hydroxylated m-ZrO2(-111) slab with 4.5 bridge-bonded OH per nm² of surface, surface Zr atom (bonded to 8 O; 1.9 Å below the adsorbate-free surface's top heavy atom) beside reacted SiH2Cl2 (split into SiH2 (on O) and 2 × Cl (on Zr)), coverage 0.75 per nm² | PBEsol ΔSCF on r2SCAN+rVV10 geometries (remark: its lab check passed, but had no case like this; its calibration, in a metal, may not carry over; other products may be lower; less sure for a transition metal in a compound) | Zr 3d5/2 XPS binding energy referred to the vacuum level of the surface before adsorption and calibrated to a single measured peak: 185.86 eV